- iridium [Fm$\bar{3}$m, cubic], decohesion at a (111) layer of arsenic atoms substituting for iridium, As coverage 3.91 atoms nm⁻² or 1 per 4 primitive 1×1 cells, no net cell charge, cleavage through a 2.22 Å interlayer gap: PBEsol on rescaled r²SCAN geometries (remark: not checked against measurements) change in rigid work of separation per As atom relative to the pure crystal -1.42 eV, ideal cleavage strength (rigid separation, estimated at the opening where the r2SCAN stress peaks) 35.9 GPa, relative change in peak traction compared with the pure crystal, estimated at the r2SCAN peak opening -19.8 %